{"compound": "CuLaPdZn", "space_group": "R3m", "system": "-0.5% (0001) biaxial strain", "method": "r2SCAN+rVV10", "density of states within about 0.2 eV of the Fermi level [states/eV per atom]": 0.574, "mean Fermi velocity [10⁵ m/s]": 5.180, "energy relative to the unstrained cell [meV/atom]": 0.454, "mean in-plane stress, positive in tension [GPa]": -0.689}
{"compound": "HfTe2", "space_group": "P63mc", "system": "-0.8% (0001) biaxial strain", "method": "WC", "density of states within about 0.2 eV of the Fermi level [states/eV per atom]": 0.291}
{"compound": "PbS2", "space_group": "P4/nmm", "system": "at the lattice parameters of NpS2", "method": "PBEsol+SOC", "density of states within about 0.2 eV of the Fermi level [states/eV per atom]": 0.538}
{"compound": "In2LaPdPt", "space_group": "P4/nmm", "method": "OFR2", "remark": "doubtful", "density of states within about 0.2 eV of the Fermi level [states/eV per atom]": 0.679}